Q: What does RPBE + transition-state theory with r2SCAN vibrations give for CaSi (calcium monosilicide) [Cmcm, orthorhombic] (0.2 at% Si above stoichiometry) (remark: the same calculation in r2SCAN missed its lab check on diffusion in compounds; a lower path may exist)?
A: The local Arrhenius slope at 300 °C, as an activation energy, of the net-transport (not tracer) diffusivity of Ca in the a direction is 0.91 eV, the log10 D_Ca (cm²/s) at 100 °C, ∥ a, net transport, not tracer is -18.0, the log10 D_Ca (cm²/s) at 300 °C, ∥ a, net transport, not tracer is -13.7 and the log10 D_Ca (cm²/s) at 400 °C, ∥ a, net transport, not tracer is -12.5.